Simulation summary

When SbIO6 [P312, trigonal] is calculated with HSE06, the calculated Eg is 3.93 eV. We ran r2SCAN+rVV10 on Ba2RhIrSb2 [P-4m2, tetragonal] (remark: the magnetic order is undecided) and found that its magnetization M is 0.12 μB per atom.